Calculated properties

Crystal	Space group	Case	Method	Remark	Result
isolated slab with 8 metal-atom layers built from bulk ferroelectric Pca21 Hf0.5Zr0.5O2 in the (001) orientation	-	polar axis c, Hf and Zr in alternate planes, 1×2 cell, with 1 × (O²⁻ added on the positive face and O²⁻ taken off on the negative face) per 53 Å² cell	one-shot HSE06 on r2SCAN+rVV10 orbitals and geometries	this method missed its lab check; the k-mesh can miss a band edge	ionisation energy (from the bulk band edge, polarization's positive face) 8.24 eV; ionisation energy (from the bulk band edge, polarization's negative face) 8.66 eV
single Ge atom adsorbed on a suspended 2H-WSe2 monolayer	-	-	r2SCAN+rVV10 + spin-orbit coupling	such values missed their lab check	transition level above valence band (+2/+1) -0.46 eV; transition level below conduction band (+2/+1) 1.88 eV; transition level relative to the vacuum level (+2/+1) -5.55 eV; transition level above valence band (+1/0) 0.18 eV; transition level below conduction band (+1/0) 1.23 eV; transition level relative to the vacuum level (+1/0) -4.91 eV
α-cristobalite SiO2(101) at a single-silanol coverage of 4.9 groups/nm²	-	etch step (*CH2)SiF2(CH3) + HCl(g) → *CH3 + SiClF2(CH3)(g) (HCl breaking the last Si-C back bond), 1.63 nm² cell	HSE06-D3(BJ)//r2SCAN+rVV10	-	computed gap of the thin slab with its surface states (before the step) 7.41 eV; highest occupied level of the slab (before the step, relative to vacuum) -8.80 eV; lowest unoccupied level of the slab (before the step, relative to vacuum) -1.39 eV; computed gap of the thin slab with its surface states (at the transition state) 6.66 eV; computed gap of the thin slab with its surface states (after the step, with any gaseous product gone) 7.57 eV; highest occupied level of the slab (after the step, with any gaseous product gone, relative to vacuum) -8.83 eV
cubic BN	F-43m	Cr(B), in its lowest form at each charge	DFT (r2SCAN)	not checked against measurements	lowest principal value of the elastic dipole (positive if it expands the crystal) (charge 0) 20.7 eV; middle principal value of the elastic dipole (positive if it expands the crystal) (charge 0) 22.1 eV; highest principal value of the elastic dipole (positive if it expands the crystal) (charge 0) 33.5 eV
the aqueous cleavage of the Si-O bond of Si(OH)F2-OSiH3 (a cluster model of SiO2) by F⁻	-	no further explicit waters, etchant at 1 mol/L, associative path	DLPNO-CCSD(T)/CBS//B3LYP-D4 plus ωB97M-V/SMD solvation	this method missed its lab check; with so few waters the separated reactants lie too high, so the etchant seems too reactive	Gibbs energy of the reactant complex relative to the separated reactants (25 °C) -61.7 kJ/mol; Gibbs energy of the first transition state relative to the separated reactants (Si-F forms and H transfer, 25 °C) -30.9 kJ/mol; Gibbs energy of the intermediate relative to the separated reactants (adduct, 25 °C) -97.4 kJ/mol; Gibbs energy of the second transition state relative to the separated reactants (Si-O breaks and H transfer, 25 °C) -6.1 kJ/mol; Gibbs energy of the product complex relative to the separated reactants (25 °C) -56.3 kJ/mol
isolated system of one neutral hydrogen atom and one neutral silver atom	-	lowest electronic state found, head-on collision, by centre-of-mass energy	scalar-relativistic MP2	not checked against measurements	distance of closest approach (at 1000 eV) 0.1943 Å; distance of closest approach (at 3000 eV) 0.1044 Å
cubic O3Y2	Ia-3	Zn(Y), on the 24d site with 6 O neighbours at a mean 2.28 Å, with the pure elements as reservoirs	r2SCAN with HSE06 band edges	not checked against measurements	formation energy with Fermi level in mid gap 6.92 eV; most stable charge with Fermi level in mid gap -1 e
cleavage of the W–O bond by aqueous HF2⁻ in the WO2(OH)-OWO2OH cluster model of WO3	-	3 further explicit waters, etchant at 1 mol/L, a path on which the metal first binds the new group	LC-ωPBE-D3(BJ)/SMD//B3LYP-D4	this method missed its lab check; includes the metal's uptake of water; the metal may hold too few waters; forms with a further bridge, which can be much lower, were left out	Gibbs energy of the reactant complex relative to the separated reactants (25 °C) -40.7 kJ/mol; Gibbs energy of the first intermediate relative to the separated reactants (with the bond whole and a new group other than water on the metal, 25 °C) -41.3 kJ/mol; Gibbs energy of the second transition state relative to the separated reactants (W-F forms and H transfer, 25 °C) -31.4 kJ/mol; Gibbs energy of the second intermediate relative to the separated reactants (with the bond whole and a new group other than water on the metal, 25 °C) -77.2 kJ/mol; Gibbs energy of the product complex relative to the separated reactants (25 °C) -40.7 kJ/mol
SiHCl3(ads) → SiCl3(ads) + H(ads) on Si-terminated tetragonal WSi2(112)	-	-	harmonic transition-state theory on RPBE//rev-vdW-DF2	-	log10 of the backward rate constant in s⁻¹ (300 °C, per site at unit coverages) -3.8; log10 of the reaction probability per collision from the gas (300 °C) -11.5
As_Ta defect 1.2 Å beneath the Si-terminated (10-12) surface of TaSi2	-	-	RPBE on rescaled rev-vdW-DF2 geometries	the same calculation in rev-vdW-DF2 missed its lab check on pure metals; metastable, as the impurity lies lower away from the site	substitution energy (As taken from gaseous AsH3 minus 3/2 H2, Ta returned to solid Ta) 2.22 eV
wurtzite AlN with 18.8% Zn on the cation sublattice compensated by V_N on 6.25% of N sites	-	stress-free, one quasi-random Al39Zn9N45 cell, single domain	hybrid DFT (HSE06)	the same calculation in r2SCAN+rVV10 missed its lab check	piezoelectric constant d33 6.2 pm/V; piezoelectric constant d31 -2.5 pm/V; piezoelectric constant d15 -3.1 pm/V; piezoelectric constant d33,f of a clamped film (along c) 4.52 pm/V
Si(111) capped by a monolayer of H, one on each topmost Si	-	etch step (*Si)GeHCl2 → *SiCl + GeHCl(g) (GeHCl leaving), 1.15 nm² cell	r2SCAN+rVV10	this method missed its lab check on barriers	activation barrier 1.34 eV; reverse barrier (from an intermediate) 0.53 eV; overall barrier (largest rise from any state to a later one, desorption included) 1.46 eV
a-In-Ga-O (cation ratio In:Ga = 1:1)	-	O atom (bonded to 1 In and 2 Ga; 3.87 Å from the defect) at an O vacancy holding one H (charge +1; as H on metal; the missing O was bonded to 1 In and 2 Ga; nearest metals Ga at 1.8 Å, Ga at 2.2 Å, In at 2.5 Å, Ga at 2.8 Å and In at 3.6 Å)	HSE06 on r2SCAN geometries	such values missed their lab check; a learned potential made the glass	quadrupole coupling C_Q of ¹⁷O 4.34 MHz
amorphous mixed oxide of indium, gallium and zinc in the atomic proportions 2:2:1	-	Ga atom (bonded to 4 O at 1.79 to 1.87 Å), defect-free, quenched sample 4	HSE06 on r2SCAN geometries	such values missed their lab check; a learned potential made the glass; the sign means little, as η is near 1	quadrupole coupling C_Q of ⁷¹Ga -17.7 MHz
the aqueous equilibrium [SbF3(OH)3]⁻ + HF ⇌ [SbF4(OH)2]⁻ + H2O	-	-	r2SCAN-D4/SMD//B3LYP-D4 with no outer waters	not checked against measurements, and ωB97M-V/SMD's mean absolute error on binding constants is 8.1 log units	log10 of the equilibrium constant at 25 °C 6.4
conversion of adsorbed CH3N(C)CHCN(CH2)CH3 and adsorbed oxygen into adsorbed CH3N(C)CHCN(CH)CH3 and adsorbed OH on Co(0001)	-	-	RPBE//rev-vdW-DF2	not checked against measurements	reaction energy (each species adsorbed separately) -0.02 eV
amorphous Si2N2O substrate exposing 1.7 NH2, 3.4 OH and 3.4 NH sites per square nanometer	-	reaction BuSH → SBu* + H* (by S-H scission, opening one of the surface's Si-N bonds; BuSH = butanethiol), 1.18 nm² cell	r2SCAN+rVV10	not checked against measurements; its edge-sharing tetrahedra may be unusually reactive; one patch of a glass that a learned potential made; the slab has a lower form	reaction energy (from the separated reactants to the adsorbed products) -0.88 eV
the second transition state in the aqueous cleavage of the Si-O bond of Si(OH)3-OAl(OH)3⁻ (a cluster model of a silicate of Al) by OH⁻	-	3 further explicit waters, etchant at 1 mol/L, associative path; at this point: H transfer	B3LYP-D4/C-PCM	continuum solvation is poor at so high a charge	Si-O distance (bond to the leaving group) 1.891 Å; magnitude of the imaginary frequency 352 cm-1
a shorted capacitor of wurtzite GaN (0001) between N-ended TaN(111) electrodes	-	8 cation planes thick, rock-salt TaN strained to fit the film, abrupt single-domain model, planes counted from the interface that the polarization points away from	r2SCAN+rVV10	not checked against measurements; an electrode reconstructed	out-of-plane polar cation-anion offset in cation plane 1 0.66 Å; out-of-plane polar cation-anion offset in cation plane 2 0.63 Å; out-of-plane polar cation-anion offset in cation plane 3 0.63 Å; out-of-plane polar cation-anion offset in cation plane 4 0.63 Å; out-of-plane polar cation-anion offset in cation plane 5 0.63 Å; out-of-plane polar cation-anion offset in cation plane 6 0.63 Å
gas-phase reaction [Ag(OMe)]2 → 2 Ag(OMe)	-	-	CCSD(T)//PBE0-D3(BJ)	not checked against measurements	dissociation enthalpy at 298 K 178.1 kJ/mol
m-HfO2	-	In(Hf), net spin 2 μB at charge +1 and 1 μB at charge 0	DD-r2SCAN	the same atoms are lower as another defect; the host also self-traps holes; from an extrapolated curve; such barriers missed their lab check, and real ones can be far lower	classical capture barrier from the configuration-coordinate curves (hole capture at charge 0) 0.02 eV; Marcus capture barrier (hole capture at charge 0) 0.02 eV
clean Mo(110)	-	O atom (in C10H14CuO4; bonded to C and Cu, and to Mo of the surface) of the adsorbed product of the step Cu(acac)2 → Cu(acac)* + acac*, coverage 0.89 per nm²	r2SCAN on r2SCAN+rVV10 geometries	the product may have lower forms	Bader charge of O (ground state) -1.19 e; Bader charge of O (with the core hole, counting its charge) -0.75 e; adsorbate's gain of Bader electrons with the core hole (which overstates the charge transfer) 0.79
Cu(100) with 1.0 H/nm² on the terrace	-	etch step *Cu + *H → CuH(g) (the Cu is an adatom, and takes H from the terrace), 1.01 nm² cell	r2SCAN+rVV10	-	Bader charge of the reacting H atom at the transition state -0.28 e
electron-induced heterolysis SiO(OH)2 → SiO(OH)⁺ + OH⁻ in the gas phase	-	-	PBE0-D3(BJ)//ωB97X-D3(BJ)	not checked against measurements	thermochemical threshold energy at 0 K 12.90 eV